{"formula": "Ti2NiAs", "sg": "P21/m, monoclinic", "xc": "r2SCAN", "bare conduction-electron plasma energy E_p [eV]": 2.79, "minimum principal-axis bare plasma energy ħω_p,min [eV]": 2.06, "lowest plasmon energy ħω_pl [eV]": 18.19, "solar energy absorption of an opaque layer [%]": 46, "T_vis of a 10 nm film [%]": 22, "hyperbolic bandwidth [eV]": 0.00}
{"formula": "Ir3Cu", "sg": "C2/m, monoclinic", "xc": "r2SCAN", "free-carrier plasma frequency [eV]": 6.04, "root-mean-square Fermi velocity [×10⁵ m/s]": 5.31, "ρ_0 × λ [×10⁻¹⁶ Ω m²]": 8.13, "lowest Drude plasma frequency [eV]": 3.30, "largest principal plasma frequency [eV]": 7.43, "ρλ product along the best axis [×10⁻¹⁶ Ω m²]": 5.68}
{"formula": "K3La2NpS6", "sg": "C2/m, monoclinic", "xc": "r2SCAN+rVV10", "mean Bader atomic volume of potassium [Å³]": 21.3, "mean Bader atomic volume of lanthanum [Å³]": 21.4, "mean Bader atomic volume of neptunium [Å³]": 21.5, "mean Bader atomic volume of sulfur [Å³]": 35.0}
{"formula": "MoFe3", "sg": "Fm-3m", "xc": "r2SCAN", "D(E_F) [per eV per atom]": 0.59}